At the ωB97M-V//ωB97X-D3(BJ) level, the gas-phase dissociation BH(OtBu)⁻ → BH + OtBu⁻ (remark: not checked against measurements) shows a D(0 K) of 3.39 eV.

At the ωB97M-V//ωB97X-D3(BJ) level, the gas-phase dissociation SiF(NMe2)⁺ → SiF⁺ + NMe2 (remark: not checked against measurements) shows a D(0 K) of 2.42 eV.